Simulation summary

* Br5 Cd1 I1 In1 Rb1 in P1: HSE06 (remark: doubtful: the cell and its end members may not have kept one structure) RbCdInBr6–RbCdInI6 mixing energy (P312 endmembers as reference) -0.171 meV atom⁻¹